Computed values

We ran r2SCAN on tetragonal Be₂RaN₂ (space group I4/mcm) and found that its net magnetization is 0.00 μ_B/atom.
When trigonal HfBO (space group P3̄m1) is calculated with r2SCAN+rVV10, the net magnetization is 0.00 μ_B/atom.
When orthorhombic SrTe₂I (space group Cmcm) is calculated with r2SCAN+rVV10, the net magnetization is 0.00 μ_B/atom.
We ran r2SCAN+rVV10 on trigonal ordered SnTe₀.₅Se₁.₅ (space group P3̄m1) and found that its net magnetization is 0.00 μ_B/atom.
When cubic ReNaO₃ (space group Pm3̄m) is calculated with r2SCAN+rVV10 (remark: the magnetic order is undecided), the net magnetization is 0.00 μ_B/atom.
When LaNbN2S (space group P4mm) is calculated with PBE, the net magnetization is 0.00 μ_B/atom.
We ran r2SCAN on orthorhombic BaH₂SI₂ (space group Pnma) and found that its net magnetization is 0.00 μ_B/atom.
When Ta2NbS6 (space group P-31m) is calculated with optB86b-vdW, the net magnetization is 0.00 μ_B/atom.
When cubic sodium oxide (space group Fm3̄m) is calculated with r2SCAN, the net magnetization is 0.00 μ_B/atom.
When NaAlSiO4 (space group Pc) is calculated with r2SCAN+rVV10, the net magnetization is 0.00 μ_B/atom.
When tetragonal AlPtMn₂ (space group I4/mmm) is calculated with r2SCAN, the net magnetization is 0.00 μ_B/atom.
When TaSe2 (space group Fd-3m) is calculated with r2SCAN, the net magnetization is 0.00 μ_B/atom.